First-principles data

Task: estimate the DFT (PBEsol) result for the (010) surface of NbSn2 in Fddd (4.9 Å film).
Answer: surface energy σ 1.2 J/m^2